Computed values

Crystal  Symmetry  Case  Functional  Minimum optical phonon frequency ω_min at the Γ point (imaginary modes negative) [cm⁻¹]
Sn2SiGe5  #8  +3% biaxial strain parallel to (001)  GFN1-xTB (tight binding)  40.33